compound & space group & system & method & remark & result \\
\hline
C1 N1 Ta2 & Cmc2$_1$ & substitutional sulfur impurity at the nitrogen site, 1 out of 8 & r2SCAN & - & density of states within about 0.4 eV of the Fermi level 0.476 states/eV per atom \\
Co8 Ni1 Pt2 & Cm & - & PET-OMat-S (machine-learned potential) & - & bulk modulus 131 GPa \\
RbCr5S8 & C2/m & - & PBEsol & - & mean distance from Cr to its 6 nearest neighbours 2.387 Å \\
Al3 As1 In3 P5 & P1 & - & HSE06 & - & calculated widest gap near the Fermi level 2.236 eV; calculated gap between filled and empty levels 2.236 eV \\
MgCdTe2 & R3m & (11-20) surface, 4.6 Å film & mBEEF & - & ionization energy 6.03 eV \\
K1 Te2 Tl1 & I4/mcm & substitutional antimony impurity at the tellurium site, 1 out of 16 & optB86b-vdW & - & calculated gap between filled and empty levels 0.035 eV \\
Mo3 Se8 Ti1 & P$\bar{6}$m2 & - & GFN1-xTB (tight binding) & doubtful: it relaxed to a cell whose proportions differ from the given one's by over 8% & density of states within about 0.4 eV of the Fermi level 0.328 states/eV per atom \\
ordered In$_{0.5}$Ga$_{0.5}$P$_{0.5}$As$_{0.5}$ & P222$_1$ & substitutional selenium impurity at the arsenic site, 1 out of 8 & vdW-DF-C09 & doubtful: it includes the strain energy of another functional's geometry & substitution energy 0.16 eV \\
Al2 Ba3 Ge1 Si1(010) surface & Imm2 & 12.5 Å thick & PBEsol & - & surface energy 0.80 J/m2 \\
full-Heusler MnCo$_2$Al & - & substitutional copper impurity at the cobalt site, with 25% copper & WC & - & density of states within about 0.4 eV of the Fermi level 0.590 states/eV per atom; spin polarisation near the Fermi level 25.84 %; net spin moment of the cell 8.491 μB; largest spin moment on one atom 2.811 μB \\
TiW6 & R-3 & - & optB88-vdW & - & calculated band gap 0.00 eV \\
Br4 Cu1 Ga1 & I$\bar{4}$ & - & HSE06 & - & calculated widest gap near the Fermi level 3.501 eV; calculated gap between filled and empty levels 3.501 eV \\
C3 Hf2 Ta2(001) surface & C2/m & 5.3 Å thick & HSE06 & - & work function 3.89 eV \\
MgSc2Zn & P4mm & (110) surface, 8.9 Å film & r²SCAN-L & doubtful: it includes the strain energy of another functional's geometry & surface energy 1.06 J/m2 \\
In4 La5 Sr1(110) surface & P4/mmm & 5.5 Å thick & PBEsol & - & work function 2.98 eV \\
Al1 Fe3 V2 & P4/mmm & - & AM05 & - & density of states within about 0.2 eV of the Fermi level 0.852 states/eV per atom; spin polarisation near the Fermi level 49.65 %; largest spin moment on one atom 0.749 μB \\